Calculated properties

At the r²SCAN level, La3RuSn (space group Pnma) shows a H2 uptake by weight in the first reaction step of 0.63 %.

At the r²SCAN level, Ti3Rh2 (space group I4/mmm) shows a H2 uptake by weight in the first reaction step of 0.58 %.

According to r²SCAN, tetragonal Nb5Ge3 has a H2 uptake by weight in the first reaction step of 0.15 %.

According to r²SCAN, La4RuPt3 (space group #25) has a H2 uptake by weight in the first reaction step of 0.16 %.